Calculated properties

orthorhombic CrRuP (space group Pnma, no. 62), +2.4% biaxial strain parallel to (001) by DFT-PBEsol -> largest spin moment on one atom 2.506 μB, energy relative to the unstrained cell 15.77 meV/atom, mean in-plane stress, positive in tension 8.133 GPa
orthorhombic MgV2O5 (space group Cmcm, no. 63) by vdW-DF-cx -> largest spin moment on one atom 0.990 μB
monoclinic SrVI4 (space group P2/m, no. 10) by DSH -> largest spin moment on one atom 2.740 μB
triclinic C16Co2F24Se8 (space group P-1, no. 2) by DFT (LDA) -> largest spin moment on one atom 0.000 μB